{"formula": "NaTbP₂S₆", "sg": "P1̄, no. 2", "xc": "r2SCAN", "volume [Å³/atom]": 23}